Formula  Space group  Case  Method  Remark  Result
Al₃V  #139  Al monovacancy (v_Al), D0_22 structure, Wyckoff multiplicity 4, site symmetry -4m2  PBEsol + dilute-defect thermodynamics  the same calculation in r2SCAN missed its lab check on diffusion in compounds  effective (Arrhenius) formation energy at 300 °C (stoichiometric crystal) 2.02 eV; effective (Arrhenius) formation energy at 300 °C (0.2 at.% excess Al) 2.45 eV; effective (Arrhenius) formation energy at 300 °C (0.2 at.% excess V) 1.71 eV
alpha-quartz SiO2  P3221  interstitial Si, charge +4, C1 symmetry, local vibrational mode: the only one found about its light atoms, mostly of atoms other than the defect's Si, in a phonon gap  r²SCAN  further local modes may be missing  share of the mode's kinetic energy (on an O 1.75 Å from the defect's Si, the higher in share of 2 such) 0.46; share of the mode's kinetic energy (on an O 1.75 Å from the defect's Si, the lower in share of 2 such) 0.40
wurtzite-type AlN with Y substituting 16.7% of the cations in c-axis-oriented columns  -  no external stress, supercell composition Al₄₀Y₈N₄₈  r²SCAN  the same calculation in r2SCAN+rVV10 missed its lab check  electromechanical coupling kt² 7.9 %
monoclinic HfO₂  -  H–La defect pair (Hᵢ–La_Hf), charge +1, spin 1/2, about C1 symmetry, nucleus: Hf with 7 O at 2.00 to 2.32 Å, 2.1 Å from the atom with the most spin  HSE06  the isotropic part lacks core polarization  isotropic ¹⁷⁷Hf hyperfine coupling a -24.0 MHz; axial ¹⁷⁷Hf hyperfine coupling b (A∥ = a + 2b) -1.14 MHz
TiN(001)/amorphous SiO₂/TiN(001) with an excess of 1.7 O atoms nm⁻²  -  Si atom (bonded to 3 O at 1.62 to 1.69 Å and 1 N at 1.74 Å; 2.3 Å into the amorphous SiO2 from the electrode's outer plane) in a stack  PBEsol ΔSCF on r²SCAN geometries  atoms' shifts narrowly missed their lab check; one small model of the interface; the oxide's binding energies are probably too high  core-level Si 2p binding energy (from the Fermi level, calibrated to one measured line) 102.69 eV
YNiC₂  #38  r2SCAN-relaxed structure, a < b < c  r²SCAN with spin–orbit coupling  the lattice has imaginary phonons at 295 K in one or more functionals  ballistic conductance per area (across the (111) plane) 0.422 ×10¹⁵ S/m²
single adatom of Ru on Mo(110) with one quarter of its top-layer sites taken by Cu  -  -  RPBE  the same calculation in r2SCAN+rVV10 missed its lab check on metal adatoms; the added element's arrangement is assumed  adsorption energy from the free atom (negative if bound) -5.597 eV
gas-phase dissociative ionization e⁻ + 4-MeC6H4NH2 → C7H7 (SMILES Cc1cc[c]cc1) + NH2⁺ + 2 e⁻  -  parent molecule: 4-methylaniline  B2GP-PLYP-D3(BJ)//ωB97X-D3(BJ)  this method's mean absolute error is over its lab check's limit  thermochemical threshold energy at 0 K 15.52 eV
CH₃OH(a) → CH₂OH(a) + H(a) on the Si-terminated (110) face of Mo₃Si  -  -  r²SCAN+rVV10//rev-vdW-DF2  not checked against measurements  reaction energy (each species adsorbed separately) 0.34 eV
amorphous Ga₂O₃ (a-Ga₂O₃)  -  O atom (bonded to 3 Ga at 1.90 to 2.09 Å), pristine, quenched model 4  r²SCAN with semicore states  such values missed their lab check; a learned potential made the glass  quadrupole coupling C_Q of ¹⁷O 4.84 MHz
CsCl-type RuAl(110) / 4 atomic planes of bcc Mo(110) / CsCl-type RuAl(110) junction  -  stack given from the bottom up, 2/4/2 in-plane cell matching, maximum strain 3.5%, parallel close-packed rows  r²SCAN  an idealized interface  interlayer spacing (between the Mo and the upper RuAl) 2.22 Å; shortest Mo-Al distance (between the Mo and the upper RuAl) 2.78 Å; shortest Mo-Ru distance (between the Mo and the upper RuAl) 2.60 Å
HfZrO₄  #2  Br dopant on an O site (BrO), ordered alloy, Wyckoff 2i, site environment 1 Hf + 2 Zr + 1 O, d_avg = 2.20 Å  HSE06  a further charge may be stable; this method missed its lab check  highest stable charge 1 e; lowest stable charge 0.00 e
3C-SiC  F-43m  O on C's site next to a vacancy of C, 3C polytype, charge +1, spin 1/2, about Cs symmetry, nucleus: C with 4 Si at 1.87 to 2.02 Å, 3.42 Å from the atom with the most spin, mean of 2 alike  HSE06  -  isotropic ¹³C hyperfine coupling a 40.3 MHz; axial ¹³C hyperfine coupling b (A∥ = a + 2b) 4.80 MHz; net spin on the atom (in its Voronoi cell) 0.051 electrons; net s spin on the atom (in its PAW sphere) 0.006 electrons; net p spin on the atom (in its PAW sphere) 0.027 electrons
Ge  -  O–As defect pair (Oᵢ–As_Ge), +1 charge state, lattice parameters fixed at experimental values  r²SCAN  -  Bader charge of Ge (one atom 1.6 Å from the defect's centre) 0.70 e; Bader charge of Ge (one atom 2.7 Å from the defect's centre) 0.14 e; Bader charge of Ge (one atom 2.9 Å from the defect's centre) 0.12 e; Bader charge of Ge (one atom 3.2 Å from the defect's centre) 0.56 e; Bader charge of Ge (one atom 3.5 Å from the defect's centre) -0.02 e; Bader charge of Ge (mean over 2 atoms 3.6 Å from the defect's centre) 0.00 e
gas-phase reaction HfCpCl3 + cyclo[CH2SiH2CH2SiH2] → Hf(CH2SiH2CH2SiH2Cl)CpCl2  -  second reactant: a molecular model of a carbosilane ring of two Si; surface modeled: a low-k organosilicate  ωB97M-V//ωB97X-D3(BJ)  another of the model's groups binds in the highest saddle, which may lie too low  Eckart tunneling factor at the highest transition state (100 °C) 1; Eckart tunneling factor at the highest transition state (200 °C) 1; Eckart tunneling factor at the highest transition state (300 °C) 1; Eckart tunneling factor at the highest transition state (400 °C) 1
bare RuAl(110)  -  surface Ru atom (bonded to 6 Al and 4 Ru, and to F of the adsorbate; level with the adsorbate-free surface's top heavy atom) beside reacted HF (split into F (on Al and Ru) and H (on Ru)), coverage 1.00 per nm²  RPBE ΔSCF on r²SCAN+rVV10 geometries  its lab check passed, but had no case like this; its calibration, in a metal, may not carry over; other products may be lower  core-level Ru 3d5/2 binding energy (from the Fermi level, calibrated to one measured line) 278.54 eV